amorphous HfO<sub>2</sub> with 6.7 OH groups/nm², surface Hf atom (bonded to 6 O, and to O of the adsorbate; 2.3 Å below the adsorbate-free surface's top heavy atom; one of 2 alike) beside intact adsorbed butanal, surface concentration Γ = 0.84 nm⁻² by r2SCAN+rVV10 (remark: one small patch, and a learned potential made the glass; a bond of the surface opens) => shortest Hf-O bond distance 2.01 angstrom, largest bond length d(Hf–O) 2.34 angstrom, d(Hf–O_ads) 2.30 angstrom
amorphous Ta<sub>2</sub>O<sub>5</sub> with 4.7 OH/nm², reaction [C5H7O2]* + MoCl5 → Cl* + [C5H7O2]MoCl4* at a full inhibitor layer of acetylacetone (enol) (bound by Hacac + OH* → C5H7O2* + H2O; 3.1 per nm²), less one molecule per cell,, lateral cell area: 1.27 nm² by r2SCAN+rVV10 (remark: one patch of a glass that a learned potential made; the slab has a lower form) => d(Mo–O) of the reacting pair at the TS 2.11 angstrom, d(Cl–Ta) of the reacting pair at the TS 2.61 angstrom, d(Mo–Cl) of the reacting pair at the TS 2.44 angstrom, d(O–Ta) of the reacting pair at the TS 2.73 angstrom